Task: estimate the r²SCAN result for the lead tin telluride Pb4SnTe5 (R-3m) (-3% (0001) biaxial strain, out-of-plane dimension fixed).
Answer: average nearest-neighbor distance 3.178 angstrom, shortest Te–neighbor distance in the first coordination shell 3.132 angstrom and longest Te bond length in the first coordination shell 3.207 angstrom

Task: estimate the r²SCAN result for NbAuAl2 (P4/mmm) (+2% biaxial strain in the (100) plane, other dimensions held).
Answer: average nearest-neighbor distance 2.821 angstrom, shortest Al–neighbor distance in the first coordination shell 2.821 angstrom and longest Al bond length in the first coordination shell 2.956 angstrom

Q: What does r2SCAN+rVV10 give for Ge2TeSe4S2 (C2) (uniaxially strained by -3% along [010], zero transverse strain)?
A: The average nearest-neighbor distance is 2.494 angstrom, the shortest Se–neighbor distance in the first coordination shell is 2.535 angstrom and the longest Se bond length in the first coordination shell is 2.757 angstrom.

Task: estimate the r²SCAN result for the magnesium cadmium zinc selenide Mg2CdZn2Se5 (R3m) (at the lattice parameters of Mg2CdZn2S5).
Answer: average nearest-neighbor distance 2.403 angstrom and Se-site bond length averaged over the 4 nearest neighbours 2.426 angstrom

Q: What does r²SCAN give for V2CPb (P63/mmc) (on the lattice of V2CSn)?
A: The average nearest-neighbor distance is 2.245 angstrom and the Pb-site bond length averaged over the 12 nearest neighbours is 3.008 angstrom.

Q: What does r²SCAN give for Ag2CdSiS4 (Pmn21) (+2.4% biaxial strain in the (010) plane, other dimensions held)?
A: The average nearest-neighbor distance is 2.308 angstrom, the shortest Si–neighbor distance in the first coordination shell is 2.144 angstrom and the longest Si bond length in the first coordination shell is 2.162 angstrom.

Q: What does r²SCAN give for the indium manganese cadmium fluoride In2MnCdF6 (Fm-3m) (at the lattice parameters of In2MnZnF6)?
A: The average nearest-neighbor distance is 2.221 angstrom and the Cd-site bond length averaged over the 6 nearest neighbours is 2.151 angstrom.

Q: What does r²SCAN give for BaSr2Tl3S3Cl3 (Cm) (+2% biaxial strain in the (001) plane, other dimensions held)?
A: The average nearest-neighbor distance is 3.011 angstrom, the shortest Sr–neighbor distance in the first coordination shell is 2.964 angstrom and the longest Sr bond length in the first coordination shell is 2.999 angstrom.

Task: estimate the r²SCAN result for the strontium lead fluoride SrPbF4 (R-3m) (at the lattice parameters of SrCaF4).
Answer: average nearest-neighbor distance 2.415 angstrom and Pb-site bond length averaged over the 8 nearest neighbours 2.456 angstrom

Task: estimate the r²SCAN result for the magnesium cadmium mercury telluride Mg2Cd2HgTe5 (Imm2) (+1.6% (100) biaxial strain, out-of-plane dimension fixed).
Answer: average nearest-neighbor distance 2.841 angstrom, shortest Hg–neighbor distance in the first coordination shell 2.875 angstrom and longest Hg bond length in the first coordination shell 2.884 angstrom

Task: estimate the r²SCAN result for ZnSe (Fm-3m) (+3% biaxial strain in the (001) plane, other dimensions held).
Answer: average nearest-neighbor distance 2.658 angstrom, shortest Se–neighbor distance in the first coordination shell 2.658 angstrom and longest Se bond length in the first coordination shell 2.738 angstrom

Q: What does r²SCAN give for ordered Sc0.75In0.25N (I4/mmm) (uniaxially strained by +2% along [001], zero transverse strain)?
A: The average nearest-neighbor distance is 2.261 angstrom, the shortest Sc–neighbor distance in the first coordination shell is 2.240 angstrom and the longest Sc bond length in the first coordination shell is 2.326 angstrom.